At the rev-vdW-DF2 level, solid C9H27B3N6 (SMILES CN(C)B1N(C)B(N(C)C)N(C)B(N(C)C)N1C) (molecular crystal, space group P-1, 2 formula units per primitive cell) shows a mean B-N bond length of 1.451 Å, a shortest intermolecular H-H contact of 2.00 Å, a shortest intermolecular B-H contact of 2.79 Å and a shortest intermolecular C-B contact of 3.54 Å.